DFT results

r2SCAN+rVV10 gives Be2MgTe3 (No. 9) a lattice contribution to the thermal conductivity along a at 300 K (Boltzmann transport, r2SCAN functional) of 15.98 W m⁻¹ K⁻¹, a lattice thermal conductivity along the b axis at 300 K (BTE, r2SCAN) of 14.66 W m⁻¹ K⁻¹, a lattice thermal conductivity along [001] at 300 K obtained by solving the BTE with r2SCAN force constants of 15.72 W m⁻¹ K⁻¹, a mean free path above which phonons carry half of the heat at 300 K (Boltzmann transport, r²SCAN) of 126.9 nm, a directionally averaged lattice thermal conductivity κl at 300 K for a monoisotopic composition (Peierls–Boltzmann equation, r2SCAN) of 17.52 W m⁻¹ K⁻¹ and a four-phonon contribution to the total scattering rate of heat-carrying phonons at 300 K (BTE, r2SCAN) of 10.1 %.